- Al2PAs (space group R3m), +0.75% biaxial strain in the (0001) plane: DFT-r2SCAN total energy per atom referenced to zero strain 1.402 meV/atom, average in-plane stress (tensile positive) 1.377 GPa